DFT results

- TiSnSe2Te2 (P2/m), 2D sheet, 1-layer-thick film: HSE06+D3(BJ) (remark: doubtful: it includes the strain energy of another functional's geometry) enthalpy of formation -0.44 eV per atom